First-principles data

| Formula | Symmetry | Method | CBM effective mass [m_0] |
|---|---|---|---|
| HfCa2O4 | No. 55 | r2SCAN | 0.72 |
| delafossite copper gallium oxide | No. 166 | r2SCAN | 0.50 |
| MnGeTe2 | I41/amd | r²SCAN+rVV10 | 0.25 |
| Tl2TeO3 (thallium tellurite) | No. 143 | r2SCAN | 0.67 |
| SnPbS2 | No. 160 | r²SCAN+rVV10 | 0.16 |
| ZrAg2Br6 | No. 148 | r²SCAN+D4 | 1.66 |
| BiSCl (bismuth sulfochloride) | No. 62 | r2SCAN | 0.52 |
| SiAsH | P21/m | r²SCAN+rVV10 | 0.34 |